MnCoFe4O8 (F-43m) / GGA-PBE (remark: doubtful) / average nearest-neighbour interatomic distance: 1.947 Å / mean interatomic distance between cobalt and its 4 nearest neighbouring atoms: 1.938 Å
Sr3SnHf2O9 (Cmmm) / GGA-PBEsol / volume: 13.6 Å³ per atom
GeSn2SiO8 (P2/m) / SevenNet-l3i5+D3(BJ) (machine-learned potential) / bulk modulus: 216 GPa
FeNbO2Se2 (P2/m) / DFT-LDA / electronic density of states near the Fermi level (within about 0.2 eV): 0.632 states/eV per atom / spin polarization near the Fermi level: -42.74 % / max. atomic spin moment ms: 2.896 μB
indium monotelluride (InTe) (P6_3/mmc), As_{Te}, substitution level 1/16 / GGA-PBEsol (remark: doubtful) / total magnetization of the cell: 0.000 μB / max. atomic spin moment ms: 0.000 μB
ordered Zn0.5Hg0.5S0.5Te0.5 (P3m1) / LAK (remark: doubtful: it includes the strain energy of another functional's geometry) / mixing energy relative to Zn2STe and Hg2STe in the P3m1 structure: -4.954 meV per atom
ordered Nb3Al0.5Ga0.5 (Pm-3) / r²SCAN / density: 7.851 g/cm³ / average nearest-neighbour interatomic distance: 2.633 Å / cell length a: 5.172 Å / mean interatomic distance between gallium and its 12 nearest neighbouring atoms: 2.900 Å / mean interatomic distance between aluminum and its 12 nearest neighbouring atoms: 2.883 Å
Ge2SiN4 (P21/m), (010) surface, 4.5 Å film / HSE06@PBE / calculated electronic band gap: 1.65 eV
trechmannite (AgAsS2), Ag_{i}^0, 24-atom simulation cell / GGA-PBEsol / displacement d_max of the most displaced host atom: 0.144 Å
K2PtSi2 (P-3m1) / PET-OMat-S (machine-learned potential) / volume: 38.0 Å³ per atom
BaCu (P63/mmc) / DFT-LDA / electronic density of states near the Fermi level (within about 0.2 eV): 0.579 states/eV per atom
MnP-type palladium monosilicide(100) surface (Pnma), thickness t = 11.1 Å / DFT-LDA / electronic density of states near the Fermi level (within about 0.2 eV): 0.360 states/eV per atom